[r²SCAN] molybdenum, (001)-oriented film, slab thickness of about 8 Å: work function = 4.21 eV